First-principles data

R-3m NaHoS2(10-14) on Pmn21 AgCu2PS4(010) by r²SCAN+rVV10 → work of separation (WoS) 0.494 J m-2, shortest interfacial contact distance 2.26 Å, interfacial dipole shift -0.332 eV
cubic NdSe(100)/tetragonal NiF<sub>2</sub>(100) interface by r²SCAN+rVV10 (remark: this method failed a lab check: work of separation) → work of separation (WoS) 1.20 J m-2
I-42m Cu2ZnGeS4(001) on Fm-3m KBr(100) by r²SCAN+rVV10 → work of separation (WoS) 0.319 J m-2, shortest interfacial contact distance 2.45 Å, interfacial dipole shift 0.869 eV
cubic Cu(100)/monoclinic Y<sub>2</sub>GeO<sub>5</sub>(110) interface by r²SCAN+rVV10 (remark: this method failed a lab check: work of separation) → work of separation (WoS) 1.28 J m-2
hexagonal Cd(0001)/rhombohedral YOF(0001) interface by r²SCAN+rVV10 (remark: this method failed a lab check: work of separation) → work of separation (WoS) 0.368 J m-2
cubic CaO(100)/tetragonal Ca<sub>4</sub>P<sub>2</sub>O(001) interface by r²SCAN+rVV10 → work of separation (WoS) 0.633 J m-2, shortest interfacial contact distance 2.40 Å, interfacial dipole shift -1.01 eV
tetragonal ZrO<sub>2</sub>(100)/tetragonal MgF<sub>2</sub>(100) interface, coincidence cell 2 by r²SCAN+rVV10 → work of separation (WoS) 1.15 J m-2, shortest interfacial contact distance 1.96 Å, interfacial dipole shift -2.30 eV
orthorhombic Sr<sub>3</sub>P<sub>4</sub>(100)/trigonal CaMg<sub>2</sub>N<sub>2</sub>(0001) interface, coincidence cell 2 by r²SCAN+rVV10 → work of separation (WoS) 0.837 J m-2, shortest interfacial contact distance 1.84 Å, interfacial dipole shift 0.782 eV
I41/a BaWO4(101) on P21/c Pb2O3(10-2) by r²SCAN+rVV10 → work of separation (WoS) 0.768 J m-2, shortest interfacial contact distance 2.40 Å, interfacial dipole shift -0.846 eV
I4/mcm BaTe2(112) on I4/mmm Nd2O2Te(101) by r²SCAN+rVV10 → work of separation (WoS) 0.912 J m-2, shortest interfacial contact distance 2.70 Å, interfacial dipole shift 1.44 eV
orthorhombic ScSi(111)/rhombohedral PtCoO<sub>2</sub>(01-12) interface by r²SCAN+rVV10 → work of separation (WoS) 2.96 J m-2, shortest interfacial contact distance 1.78 Å, contact potential difference Φ(film) − Φ(substrate) -0.922 eV
cubic Nb(110)/cubic CoAl<sub>2</sub>O<sub>4</sub>(110) interface by r²SCAN+rVV10 (remark: this method failed a lab check: work of separation) → work of separation (WoS) 2.37 J m-2
cubic ScAuSn(110)/tetragonal InGaP<sub>2</sub>(112) [zincblende (110)] interface by r²SCAN+rVV10 → work of separation (WoS) 1.53 J m-2, shortest interfacial contact distance 2.51 Å, interfacial dipole shift -0.299 eV
hexagonal CdS(10-10)/orthorhombic Ag<sub>2</sub>GeS<sub>3</sub>(100) interface, coincidence cell 2 by r²SCAN+rVV10 → work of separation (WoS) 0.373 J m-2, shortest interfacial contact distance 2.51 Å, interfacial dipole shift 0.114 eV
cubic DyH<sub>2</sub>(111)/cubic Al(100) interface, coincidence cell 4 by r²SCAN+rVV10 → work of separation (WoS) 1.53 J m-2, shortest interfacial contact distance 2.18 Å, contact potential difference Φ(film) − Φ(substrate) -1.38 eV
rhombohedral Ba<sub>2</sub>NF(0001)/hexagonal MoSe<sub>2</sub>(0001) interface, coincidence cell 2 by r²SCAN+rVV10 → work of separation (WoS) 0.378 J m-2, shortest interfacial contact distance 2.81 Å, interfacial dipole shift -1.18 eV
orthorhombic NiB(010)/tetragonal Sr<sub>2</sub>Nb<sub>5</sub>O<sub>9</sub>(001) interface by r²SCAN+rVV10 → work of separation (WoS) 1.89 J m-2, shortest interfacial contact distance 2.16 Å, contact potential difference Φ(film) − Φ(substrate) 2.24 eV
orthorhombic SrCaGe(100)/trigonal Ba<sub>5</sub>Ta<sub>4</sub>O<sub>15</sub>(0001) interface by r²SCAN+rVV10 → work of separation (WoS) 1.11 J m-2, shortest interfacial contact distance 2.39 Å, interfacial dipole shift 0.644 eV
cubic Ag(111)/hexagonal Hf<sub>3</sub>Al<sub>3</sub>C<sub>5</sub>(0001) interface by r²SCAN+rVV10 → work of separation (WoS) 2.59 J m-2, shortest interfacial contact distance 2.53 Å, contact potential difference Φ(film) − Φ(substrate) 1.26 eV
hexagonal NbSe<sub>2</sub>(0001)/tetragonal CsN<sub>3</sub>(112) interface by r²SCAN+rVV10 (remark: this method failed a lab check: work of separation) → work of separation (WoS) 0.277 J m-2
Fm-3m NdSe(100) on R-3m Sb(01-15) by r²SCAN+rVV10 → work of separation (WoS) 0.803 J m-2, shortest interfacial contact distance 3.10 Å, contact potential difference Φ(film) − Φ(substrate) -1.64 eV
rhombohedral Y<sub>2</sub>C(10-14)/cubic CdO(100) interface by r²SCAN+rVV10 (remark: this method failed a lab check: work of separation) → work of separation (WoS) 2.03 J m-2
rhombohedral BaTiO<sub>3</sub>(11-20)/trigonal BaZnO<sub>2</sub>(01-12) interface by r²SCAN+rVV10 → work of separation (WoS) 2.10 J m-2, shortest interfacial contact distance 1.97 Å, interfacial dipole shift 0.466 eV
cubic LaNi<sub>2</sub>(110)/W(110) [Im-3m] interface, coincidence cell 4 by r²SCAN+rVV10 → work of separation (WoS) 3.82 J m-2, shortest interfacial contact distance 2.34 Å, contact potential difference Φ(film) − Φ(substrate) -2.69 eV